Within r²SCAN, HfCo4Si2 (P4_2/mnm, No. 136) is found to have a nearest-neighbour bond length d(Co–Si) of 2.29 Å and a nearest-neighbour bond length d(Hf–Si) of 2.75 Å.
Within r2SCAN+rVV10, C10H8Br2Fe (P21) is found to have a main component Vzz of the EFG tensor at Fe of 12.2 ×10²¹ V/m² and an electric field gradient asymmetry η at the iron nucleus of 0.03.
BaSrGeO4 (P2_12_12_1, No. 19) was studied in r²SCAN, where its O 2p orbital occupancy per atom equals 5.2 and its band center ε_2p − E_VBM of occupied O states equals -1.42 eV.
Within r2SCAN+U+rVV10 shifted to the HSE06 gap, TlCu2MoCl8 (P-1, No. 2) is found to have a calculated energy difference ΔE (absorption onset minus band gap) of 0.05 eV, a direct absorption edge (α = 10 μm⁻¹) of 0.93 eV, an α_dir(589 nm) of 4.6 per μm and a theoretical maximum power conversion efficiency of a 0.5 μm thick solar cell from direct absorption of 25.2 %.
Within r²SCAN, YScAl4 (F-43m, No. 216) is found to have a mean atomic volume of 19.1 A^3/atom.
Ba6Sb2AsS (P2_1/c, No. 14) was studied in r2SCAN+rVV10, where its mean atomic volume equals 41.8 A^3/atom.
Within r²SCAN, Sc3O3N (P21/m) is found to have a density of states effective mass for electrons of 1.3 m_e, an effective density of states in the conduction band at room temperature of 3.8e+19 per cm³, an energy offset of the second conduction band from the first of 0.76 eV, a valence-band hole effective mass of 1.5 m_e, a density-of-states mass md* for holes of 3.2 m_e and a hole effective density of states (Nv) at room temperature of 1.4e+20 per cm³.
SrZn3Sb3 (P6_3/m, No. 176) was studied in r2SCAN+rVV10, where its calculated band-gap energy equals 0.00 eV.
Ta2WMo3 (Cmmm) was studied in r²SCAN, where its Ta 5d orbital occupancy per atom equals 3.9, its DOS-weighted average of E − EF over occupied Ta 5d states equals -2.28 eV, its W 5d orbital occupancy per atom equals 4.8, its DOS-weighted average of E − EF over occupied W 5d states equals -2.62 eV, its Mo 4d orbital occupancy per atom equals 5.3 and its DOS-weighted average of E − EF over occupied Mo 4d states equals -2.32 eV.
Within r²SCAN, strontium diazenide (SrN2) (I4/mmm, No. 139) is found to have a mean Sr Bader volume of 16.9 Å3 and a mean N Bader volume of 14.7 Å3.
Within r²SCAN, MgGa9Al2 (P4/mmm) is found to have a nearest-neighbour bond length d(Ga–Al) of 2.85 Å, a distance between nearest gallium atoms of 2.87 Å and a nearest-neighbour bond length d(Mg–Ga) of 2.94 Å.
Ba2SrCaPd (P4/mmm, No. 123) was studied in r²SCAN, where its modulus of elasticity in shear equals 10.0 GPa, its Young's modulus E equals 25.4 GPa, its Poisson's coefficient ν equals 0.27, its crystallographic density Dx equals 3.58 g/cm^3, its incompressibility K equals 18.3 GPa and its elastic anisotropy (universal index) equals 0.13.
Pd2AgGe4 (R-3m) was studied in r²SCAN, where its 400–700 nm absorption cross section per volume of a sphere in water in the small-particle limit equals 15 μm²/μm³ and its 700–1350 nm absorption cross section per volume of a sphere in water in the small-particle limit equals 3.3 μm²/μm³.
Within r²SCAN, EuHg (Pm-3m, No. 221) is found to have an interband ε2 at 0.5 eV of 47, an interband ε2 at 0.75 eV of 54, an interband ε2 at 1 eV of 36, an interband ε2 at 1.25 eV of 26, an interband ε2 at 1.5 eV of 17 and an interband ε2 at 2 eV of 12.
TlNiFe2Cl8 (Cm) was studied in r2SCAN+U+rVV10, where its conduction-band effective mass equals 15.00 m_e.
Within r²SCAN, FeRh6Pd (P4/mmm, No. 123) is found to have a maximum ρλ over the transport axes of 10.6 ×10⁻¹⁶ Ω m².